r2SCAN+rVV10 gives the etch step CF4(g) → CF3 (on 1 Ni) + F (on 3 Ni) (CF4 breaking its C-F bond) on pristine Ni(111) surface (simulation cell with a 0.83 nm² cross-section parallel to the surface) a Bader charge of the reacting Ni atom at the transition state of 0.13 e, a Bader charge of the reacting C atom at the transition state of 2.22 e and a Bader charge of the reacting F atom at the transition state of -0.66 e.